* TiV<sub>4</sub>MoO<sub>9</sub> [P-3]: HSE06 hybrid DFT formation energy per atom -2.65 eV atom⁻¹
* KCu4Se3 [P4/mmm], (102) surface: r2SCAN meta-GGA γ<sub>surf</sub> 0.25 J/m^2
* Cs<sub>4</sub>TeO<sub>5</sub>(101) slab [I4]: r2SCAN+rVV10 γ<sub>surf</sub> 0.36 J/m^2
* BiAlO4 [P-421m]: r2SCAN meta-GGA G 94 GPa, elastic modulus (E) 241 GPa
* La<sub>4</sub>Si<sub>4</sub>O<sub>13</sub> [P-1]: DFT-LDA theoretical smallest direct band-gap energy E<sub>g</sub>,dir 4.05 eV
* Zn<sub>4</sub>P<sub>2</sub>BrCl [I-42m], face: (0 0 1): r2SCAN+rVV10 weighted surface energy of the Wulff shape 0.59 J/m^2, largest {hkl} Wulff area fraction 33 %, Wulff shape flatness 1.51, elongation of the Wulff polyhedron 1, equilibrium morphology sphericity 0.93, E<sub>form</sub> (5 nm NP) -0.492 eV atom⁻¹
* CaCr<sub>2</sub>O<sub>4</sub> [Cmcm]: HSE06 hybrid DFT theoretical smallest direct band-gap energy E<sub>g</sub>,dir 3.98 eV, density 4.83 g/cm3, formation energy ΔE<sub>cp</sub> relative to the most competing phases 64 meV per atom; vs experiment: CaCr2O4 (phase not stated): density = 4.8 g/cm³ (pycnometry)
* YRu<sub>6</sub>As<sub>4</sub> [P-6m2]: r2SCAN meta-GGA G 101 GPa, elastic modulus (E) 263 GPa
* BeGaAlGeN<sub>4</sub> [I-4]: r2SCAN meta-GGA optical dielectric constant calculated with r2SCAN 4.86
* Ir3O7 [P21/c]: r2SCAN meta-GGA (remark: the magnetic order is undecided) net spin moment 0.00 μ_B/atom
* FeRuP(11-21) slab [P-62m]: r2SCAN meta-GGA γ<sub>surf</sub> 1.66 J/m^2
* MoCu2Zn6Sn7As16 [P-4]: r2SCAN+rVV10 (remark: the magnetic order is undecided) net spin moment 0.04 μ_B/atom
* Sr<sub>4</sub>Al<sub>6</sub>O<sub>12</sub>Se [I-43m]: HSE06 hybrid DFT theoretical smallest direct band-gap energy E<sub>g</sub>,dir 4.13 eV, density 3.22 g/cm3, formation energy ΔE<sub>cp</sub> relative to the most competing phases -12 meV per atom
* CoSb2 [P21212], (010) surface, no spin: r2SCAN meta-GGA E<sub>vac</sub> − E<sub>F</sub> 4.70 eV
* Li2Mo3Te4 [P-1]: r2SCAN+rVV10 K<sub>0</sub> 47 GPa
* CrTa<sub>2</sub>Re<sub>2</sub>O<sub>15</sub> [P-1]: r2SCAN+rVV10 G 35 GPa, elastic modulus (E) 85 GPa
* Tl<sub>2</sub>WO<sub>6</sub>(31-1) slab [P2<sub>1</sub>/c]: r2SCAN meta-GGA (remark: perhaps lowered by a distortion) γ<sub>surf</sub> 0.70 J/m^2
* CsInS<sub>2</sub>(001) slab [C2/c]: r2SCAN meta-GGA VBM depth below vacuum 5.38 eV
* Ac<sub>2</sub>O<sub>2</sub>S [P-3m1]: r2SCAN+rVV10 volume per atom 21.9 A^3/atom
* Ti<sub>8</sub>Al<sub>2</sub>SbN<sub>4</sub> [Pmm2]: r2SCAN meta-GGA volume per atom 14.0 A^3/atom
* Ca<sub>7</sub>Ta<sub>16</sub>PoO<sub>48</sub> [Cm]: r2SCANh net spin moment 0.00 μ_B/atom
* Ca<sub>20</sub>Si<sub>8</sub>O<sub>33</sub>(CO<sub>3</sub>)<sub>3</sub> [P1]: BEEF-vdW net spin moment 0.00 μ_B/atom
* Li<sub>2</sub>CuGaAl<sub>2</sub>Ge<sub>6</sub>N<sub>12</sub> [Pc]: r2SCAN meta-GGA net spin moment 0.00 μ_B/atom
* h-BN-type ZnO: DFT-LDA G 46 GPa, elastic modulus (E) 126 GPa; vs experiment: ZnO (P63mc): shear modulus = 44.2 GPa; ZnO (hexagonal, P63mc): Young's modulus = 122 GPa (293 K, polycrystal average from single-crystal data)
* CaGeOSe<sub>2</sub>(102) slab [P2<sub>1</sub>2<sub>1</sub>2<sub>1</sub>]: r2SCAN+rVV10 γ<sub>surf</sub> 0.56 J/m^2
* Ta<sub>3</sub>Fe<sub>2</sub>Ru<sub>2</sub>(001) slab [I4/mmm], slab: large: r2SCAN meta-GGA meta-GGA (r2SCAN) adsorption energy for *H -0.59 eV
* LiSrAl<sub>2</sub>N<sub>3</sub> [P6<sub>3</sub>/mmc]: r2SCAN meta-GGA density 3.84 g/cm3, formation energy ΔE<sub>cp</sub> relative to the most competing phases 246 meV per atom, energy of cohesion 4.60 eV atom⁻¹
* YGa6 [P4/nbm]: r2SCAN meta-GGA theoretical E<sub>gap</sub> 0.00 eV
* BeGeN<sub>2</sub> [Pmc2<sub>1</sub>]: r2SCAN meta-GGA K<sub>0</sub> 212 GPa
* Li4Sc7Zr10N19 [P3m1]: r2SCAN meta-GGA K<sub>0</sub> 201 GPa
* PbMg<sub>3</sub>Ti<sub>4</sub>O<sub>12</sub> [Im-3]: r2SCAN meta-GGA density 5.24 g/cm3, formation energy ΔE<sub>cp</sub> relative to the most competing phases 87 meV per atom, energy of cohesion 6.02 eV atom⁻¹
* InAlO<sub>3</sub> [R-3]: r2SCAN meta-GGA density 6.00 g/cm3, formation energy ΔE<sub>cp</sub> relative to the most competing phases 60 meV per atom, energy of cohesion 5.42 eV atom⁻¹